A surface Ru atom (bonded to 9 Ru, and to C of the adsorbate; level with the adsorbate-free surface's top heavy atom; one of 3 alike) beside reacted AlHMe2 (split into CH4Al (on Ru) and CH3 (on Ru)) on bare (0001)-oriented ruthenium surface (surface coverage 0.99 nm⁻²) was studied in RPBE ΔSCF on r²SCAN+rVV10 geometries (remark: its lab check passed, but had no case like this; other products may be lower), where its Ru 3d5/2 core-level binding energy relative to E_F (calibrated against one experimental peak) equals 279.79 eV and its Ru 3d5/2 relative binding energy (substrate line set to zero) equals -0.21 eV.
Within scalar-relativistic Hartree-Fock, a neutral Nb atom interacting with a neutral In atom in vacuum (lowest-energy electronic solution found, vs. two non-interacting atoms) (remark: not checked against measurements) is found to have an interatomic potential at 1.4 Å of 49.50 eV, an interatomic potential at 1.5 Å of 34.41 eV, an interatomic potential at 1.6 Å of 24.08 eV, an interatomic potential at 1.8 Å of 11.50 eV, an interatomic potential at 2 Å of 5.157 eV and an interatomic potential at 2.2 Å of 1.980 eV.
The point defect N_O in zircon-type hafnium orthosilicate (charge 0, spin 1/2, about Cs symmetry, nucleus: O with 1 Si at 1.62 Å and 2 Hf at 2.11 to 2.28 Å, 2.85 Å from the atom with the most spin, mean of 2 alike) was studied in HSE06, where its smallest-magnitude principal value of the ¹⁷O hyperfine tensor equals -0.70 MHz, its ¹⁷O HFC principal value A_ii (second largest in magnitude) equals -0.79 MHz, its ¹⁷O A-tensor eigenvalue of largest magnitude equals -5.84 MHz and its core correction A_1c to the ¹⁷O Fermi-contact hyperfine coupling equals 1.12 MHz.
The F_i–F_i pair in diamond cubic elemental silicon (Fd-3m) (charge 0, C2h symmetry, atom: the other of the defect's two F, with 2 Si as neighbours) was studied in r2SCAN (remark: further local modes may be missing), where its Si–F–Si bond angle equals 112 deg.
the gas-phase dissociative electron attachment e⁻ + SO → S⁻ + O was studied in B2GP-PLYP-D3(BJ)//ωB97X-D3(BJ) (remark: not checked against measurements), where its thermochemical reaction threshold ΔE(0 K) equals 3.28 eV.
Within r²SCAN+rVV10, hydroxylated monoclinic HfO2(-111), with 2.3 terminal OH and 2.3 bridging OH per nm², after replacing 4.6 OH per nm² by F (1.31 nm² cell) (remark: from a provisional projection) is found to have a mean ICOHP of the intact Hf–O back bonds before modification, for surface Hf bonded to 1 F of the added atoms of -4.42 eV and a mean ICOHP of the intact Hf–O back bonds after modification, for surface Hf bonded to 1 added F of -4.42 eV.
polar orthorhombic (Pca21) HfO2 with Al on 6.25% of the cation sites and compensating vacancies on 1.56% of the O sites (film orientation (111), biaxial strain -2%, one Hf30Al2O63 SQS, switching path: uniform, via Pbcm, oxygen through the cation planes) was studied in LDA (remark: the same calculation in r2SCAN+rVV10 missed its lab check; the polar phase is strongly distorted; real films switch at far lower fields), where its E_c,int from the path's maximum slope, forward direction equals 18.2 MV/cm and its homogeneous-switching coercive field from the path's steepest slope, backward equals 15.2 MV/cm.
Within rev-vdW-DF2, SiI3N(C(CH3)(NCH3))(CH3) adsorbed on Si-terminated IrSi(011) (axes b < a < c) (remark: a lower, chelated state may have been missed) is found to have an adsorption-induced change in zero-point energy of 0.04 eV, a q_ads (Bader) of -0.13 e, a ΔΦ upon adsorption (1 adsorbate per 1.57 nm²) of -0.94 eV and a highest harmonic wavenumber of the adsorbate of 3069 cm^-1.
Within transition-state theory on optB88-vdW//r²SCAN+rVV10, the reaction Mo(cht)(CO)3 → Mo(cht)(CO)2* + CO* (Mo(cht)(CO)3 = tricarbonyl(cycloheptatriene)molybdenum) at a full inhibitor layer of aniline (bound by aniline → C6H6N* + ½ H2; 2.6 per nm²) on Mo (110), bare (lateral cell area 1.54 nm², under 10 Pa of gas) (remark: not checked against measurements; a higher saddle may lie on the way; from a constrained structure, not a true saddle; its electronic state is in doubt; with estimated vibrations) is found to have an Arrhenius activation energy of the reaction from the adsorbed state at 250 °C of 1.94 eV and a log10 of the rate constant from the adsorbed state in s⁻¹ at 250 °C of -9.0.
Within DD-PBE0, an O vacancy in amorphous In-Ga-Zn oxide (In:Ga:Zn = 4:1:1) (mean over samples, Fermi level at the conduction band minimum, against ½O2) (remark: a learned potential made the glass; not checked against measurements) is found to have a formation energy of the most favorable site in the +2 charge state of 2.16 eV and a formation energy of the most favorable site in the 0 charge state of 2.46 eV.
The etch step (*O)2SiF2 + CH3F(g) → (*O)SiF3 + *OCH3 (CH3F breaking the Si-O back bond) on amorphous SiO2 with 4.1 F per nm² (at the Si that starts bonded to F at 1.56, F at 1.58, O at 1.60 and O at 1.61 Å, whose 1.61 Å bond breaks, 1.45 nm² cell) was studied in HSE06-D3(BJ)//r²SCAN+rVV10 with a ωB97M-V cluster correction (remark: not checked against measurements; one patch of a glass that a learned potential made; one site of one small amorphous model; the surface is metastable, as it has a lower form), where its energy of adsorption before reaction (negative = favourable) equals -0.29 eV and its reaction energy from separated reactants to product equals -0.29 eV.
TaHCp adsorbed on N-terminated ε-TaN(10-11) was studied in RPBE//rev-vdW-DF2 (remark: the same calculation in rev-vdW-DF2 missed its lab check), where its formation energy referenced to solid Ta and gas-phase CH4 and H2 equals 4.52 eV.